Task: estimate the HSE06 hybrid DFT result for Ba2OIF (Cmme).
Answer: calculated least direct gap 4.73 eV, calculated band gap with spin-orbit coupling 4.66 eV and calculated least direct gap with spin-orbit coupling 4.66 eV